Simulation summary

orthorhombic ordered Hf₀.₅Ti₀.₅Cu₂ [No. 65] by r2SCAN => elastic tensor component C11 284 GPa, elastic tensor component C12 117 GPa, elastic tensor component C13 39.9 GPa, elastic tensor component C22 222 GPa, elastic tensor component C23 116 GPa, elastic tensor component C33 284 GPa
orthorhombic S₉Sb₄Sr₃ [No. 33] by r²SCAN+rVV10 => elastic tensor component C11 71.7 GPa, elastic tensor component C12 30.0 GPa, elastic tensor component C13 28.3 GPa, elastic tensor component C22 57.6 GPa, elastic tensor component C23 17.8 GPa, elastic tensor component C33 55.9 GPa